DFT results

O-precovered Ru(0001) (0.25 ML, hcp sites, 2×2), surface Ru atom (bonded to H and 9 Ru; 1.2 Å below the adsorbate-free surface's top heavy atom) beside intact adsorbed AlH3(NMe3), coverage 0.99 × 10¹⁴ cm⁻² by r2SCAN ΔSCF on r2SCAN+rVV10 geometries (remark: its lab check passed, but had no case like this; at best metastable, as a reacted form is lower) → ruthenium 3d5/2 electron binding energy below the Fermi level after calibration against a single experimental peak 279.65 eV, binding energy offset of the ruthenium 3d5/2 photoemission peak from the substrate's own peak -0.34 eV, initial-state contribution to the Ru 3d5/2 core-level shift relative to the substrate peak -0.37 eV, Ru 3d5/2 core-level shift from the substrate line (final-state part only) 0.03 eV